Calculations on silicon-site magnesium in zirconium silicide ZrSi₂ [Cmcm] (most favorable crystallographically distinct site, rich conditions limited only by the pure elements or spontaneous vacancies, no other intermetallics or compounds included) with optB86b-vdW on r2SCAN geometries (remark: not checked against measurements) yield a solution energy (Zr-rich, Mg from bulk Mg) of -0.39 eV and a solution energy (Si-rich, Mg from bulk Mg) of 0.61 eV. With optB88-vdW on rev-vdW-DF2 geometries, we obtain for an ordered monolayer of the alkyne C10H18 (R-C≡CH → RCC* + ½ H2, R = octyl) on bare Ta(110) substrate (areal density 5.21 nm⁻², 2-molecule supercell) (remark: not checked against measurements) a reaction energy per molecule (from the uncoated surface and the gas, negative if favourable) of -4.45 eV. Calculations on an O atom (bonded to 3 In and 1 Zn; 2.91 Å from the defect) at interstitial H (charge +1; as a hydroxyl; nearest metals In at 2.6 Å, In at 2.6 Å, In at 2.9 Å, In at 3.4 Å and In at 3.5 Å) in amorphous In-Zn oxide (In:Zn = 2:1) with HSE06 on r2SCAN geometries (remark: such values missed their lab check; a learned potential made the glass) yield a quadrupole coupling C_Q of ¹⁷O of 3.33 MHz. With TASK on r2SCAN+rVV10 geometries, we obtain for a ferroelectric Pca2_1 ZrO₂(001) film sandwiched between Ti-terminated TiN(111) electrodes under short-circuit conditions (8 cation planes thick, rock-salt TiN strained to fit the film, abrupt single-domain model, polarization counted from cubic fluorite, with 1/2 O removed and 1/2 F added for each outermost cation at its top interface, polarized away from the top interface) (remark: not checked against measurements; a band edge is near the Fermi level in r2SCAN+rVV10, so carriers may spill into the film) an out-of-plane electric field in the film (negative if it opposes the polarization) of -4.4 MV/cm.